PdHg2 [P4/mmm] / PET-OMAD-S (machine-learned potential) / shear modulus (Hill average): 26.19 GPa / Young's modulus (Hill average): 71.10 GPa / elastic constant C11: 136.8 GPa / elastic constant C12: 27.16 GPa / elastic constant C13: 72.17 GPa / elastic constant C33: 149.6 GPa
VMoC [I-4m2] / PET-MAD-S 1.6 (machine-learned potential) / formation energy: -0.28 eV/atom
BiK2Cs [Fm-3m, No. 225] / WC / formation energy: -0.40 eV/atom
GaAlBa [P-6m2, No. 187] / PET-OMAD-S (machine-learned potential) / lowest optical phonon at the zone centre (negative if imaginary): 82.14 cm⁻¹